{"formula": "(111) B1 lutetium monoselenide surface", "case": "terminated by half a layer of Se over Lu", "xc": "r²SCAN", "outward shift δz of outer Se atoms with respect to mid-slab [Å]": -0.02}
{"formula": "koutekite (Cu5As2)", "case": "(110) slab, terminated by half a layer of Cu over As and Cu", "xc": "r²SCAN", "outward shift δz of outer Cu atoms with respect to mid-slab [Å]": -1.37}
{"formula": "(11-1) NbCa2N3 surface", "sg": "C2/c, monoclinic", "case": "terminated by half a layer of Ca2N2 over CaNb", "xc": "r²SCAN", "outward shift δz of outer Ca atoms with respect to mid-slab [Å]": -0.14, "outward shift δz of outer N atoms with respect to mid-slab [Å]": -0.34}
{"formula": "Ba2Cu2CrF12", "sg": "P-1", "case": "(1-10) surface, ending in F over F, F and Cu", "xc": "r²SCAN", "outward shift δz of outer F atoms with respect to mid-slab [Å]": -0.32}
{"formula": "CaTaO2N", "sg": "Pmc21", "case": "(110) surface, ending in O (out of Ca2ON) over Ta, ON, Ca2N (out of Ca2ON) and O", "xc": "r²SCAN", "outward shift δz of outer O atoms with respect to mid-slab [Å]": 0.27}
{"formula": "(111) Ti3Zn2O8 surface", "sg": "C2/m, monoclinic", "case": "terminated by O over O and Ti", "xc": "r²SCAN", "outward shift δz of outer O atoms with respect to mid-slab [Å]": 0.01}
{"formula": "GdTl", "sg": "P4/mmm", "case": "(101) surface, ending in GdTl over GdTl", "xc": "r²SCAN", "outward shift δz of outer Tl atoms with respect to mid-slab [Å]": 0.05, "outward shift δz of outer Gd atoms with respect to mid-slab [Å]": -0.03}
{"formula": "(010) MnMgGe2O6 surface", "sg": "C2/c, monoclinic", "case": "terminated by MgO2 over MnGe2O2", "xc": "r2SCAN+U", "outward shift δz of outer Mg atoms with respect to mid-slab [Å]": -0.30, "outward shift δz of outer O atoms with respect to mid-slab [Å]": -0.03}